First-principles data

When the oxygen recoil atom in SiO2 (silicon(IV) oxide) (α-quartz structure, bonded to 2 Si, 180-atom cell at 0 K, kicked about 3° off [000-1], 45° from pointing at a bonded neighbour, on a line that passes 1.2 Å from the Si atom 1.1 Å ahead, one trajectory after a recoil of 20.6 eV) is calculated with r2SCAN molecular dynamics, the residual O vacancy count is 1, the residual Si vacancy count is 0.00, the residual misplaced atom count (interstitial, shifted or anti-site) is 3, the number of same-species replacements is 0.00 and the final displacement of the primary knock-on atom is 3.4 Å.